amorphous HfO2 bearing 6.7 fluorine atoms per square nanometer, surface O atom (bonded to H and 3 Hf; 3.3 Å below the adsorbate-free surface's top heavy atom) beside reacted HBr (split into Br (on Hf) and H (on O)), areal coverage of 0.84 per square nanometer by r²SCAN+rVV10 (remark: one small patch, and a learned potential made the glass; the surface is metastable, as it has a lower form; other products may be lower) => bond length O-H 0.97 Å, shortest bond length O-Hf 2.21 Å, longest bond length O-Hf 2.42 Å